Simulation summary

1. Ni3Sr2, (100)-cut slab, thickness of about 8 Å, with substitution of the outermost Sr by Ca: DFT-r2SCAN magnetic moment 0.2 μB per atom
2. Y2Pt2In (P4/mbm), (100) surface, 15.4 Å film: WC work function 2.8 eV
3. O4PtRu (010) surface (P21/c), slab thickness = 9.0 Å: optB86b-vdW (remark: doubtful: it includes the strain energy of another functional's geometry) surface energy 1.7 J/m²
4. LaNiO3 (010) surface (C2/c), slab thickness = 10.9 Å: DFT-PBEsol mean distance to the nearest neighbour 1.984 Å, distance between the film's outermost nuclei 10.15 Å, shortest distance between two atoms 1.831 Å
5. CaCo2Si2 (100) surface (I4/mmm), slab thickness = 9.6 Å: PET-OMat-S (machine-learned potential) surface energy 1.7 J/m²
6. SrCaPd4Sn2 (P-6m2), Ga substituting for Sn, 1 in 8: DFT-PBEsol substitution energy 0.2 eV
7. CHfNTi (Pmm2), neutral Ti_Hf (next to 2 C and 4 N), cell size N_atoms = 32: optB88-vdW density of states within about 0.4 eV of the Fermi level 0.303 states/eV per atom
8. Co3Fe4Mn (R-3m), neutral V_Co, cell size N_atoms = 32: DFT-PBEsol density of states within about 0.4 eV of the Fermi level 0.790 states/eV per atom, spin polarisation near the Fermi level 17.96 %, net spin moment of the cell 68.45 μB, largest spin moment on one atom 2.772 μB
9. Al3AsGa3P5 (P2), neutral Ga_P (site 1 of 3), cell size N_atoms = 24: DFT-HSE06 computed widest gap near the Fermi level 0.533 eV, computed gap between filled and empty levels 0.000 eV
10. HfCo2Ga (P63/mmc), neutral Ga vacancy, 32-atom cell: DFT-r2SCAN (remark: doubtful: the cells may be in different spin or electronic states, so their differences needn't come from the stated change) density of states within about 0.4 eV of the Fermi level 0.800 states/eV per atom, net spin moment of the cell 12.78 μB
11. Cd2S3SeZn2 (11-20) surface (R3m), slab thickness = 6.0 Å: DFT-HSE06 surface energy 0.4 J/m²
12. SSb4SeTe4, 2D form: DFT (LDA) (remark: doubtful) ionization energy 5.1 eV
13. F4LiMn (P21/c): r2SCAN+rVV10 volume 11 Å³ per atom
14. Ni3Si4 (P-1), neutral V_Ni (8-fold site), 35-atom supercell, Ni-rich conditions: DFT (LDA) (remark: doubtful: it includes the strain energy of another functional's geometry) formation energy 2.6 eV
15. Se5Y6Zn (C2/m): BEEF-vdW density of states within about 0.4 eV of the Fermi level 0.393 states/eV per atom
16. AlAs3Ga2 (Cc), neutral V_As (site 2 of 3), relative to the pure elements, supercell of 48 atoms: DFT (LDA) (remark: doubtful: it includes the strain energy of another functional's geometry) formation energy 3.4 eV
17. CdPb2Se3 (10-10) surface (P-3m1), slab thickness = 7.3 Å: mBEEF electron affinity 4.0 eV
18. Ag6Co3Cu6Ru (Pm): MACE-MPA-0 (machine-learned potential) formation energy 0.3 eV per atom
19. Ru2WZn (110) surface (Fm-3m), slab thickness = 8.6 Å: r2SCAN+SOC work function 4.8 eV
20. Cl6KRb2Ti (R-3): PET-OMat-S (machine-learned potential) elastic constant C44 3.03 GPa, highest zone-centre vibration of the computed cell 277.3 cm⁻¹, energy of mixing from K3TiCl6 and Rb3TiCl6 in the R-3 structure -8.406 meV/atom, Poisson's ratio (Hill average) 0.409, longitudinal speed of sound in a polycrystal 2.818 km/s, transverse speed of sound in a polycrystal 1.103 km/s
21. Cd6HgS5Se2 (R3m), neutral V_Cd (site 6 of 6), cell size N_atoms = 42: DFT-HSE06 computed widest gap near the Fermi level 1.003 eV, computed gap between filled and empty levels 0.000 eV
22. Pb2SeTe (Pmmn), neutral Pb-on-Te antisite, 32-atom cell, from the pure elements: DFT-PBEsol (remark: doubtful) formation energy 1.9 eV
23. O11Sr4Ti4 (Pmm2), neutral V_O (site 5 of 5), relative to the pure elements, supercell of 38 atoms: optB88-vdW (remark: doubtful: it includes the strain energy of another functional's geometry) formation energy 6.4 eV
24. COTi2 (P4/mmm): DFT-r2SCAN density 5.190 g/cm³, mean distance to the nearest neighbour 2.147 Å, mean distance from C to its 6 nearest neighbours 2.147 Å, mean distance from O to its 6 nearest neighbours 2.147 Å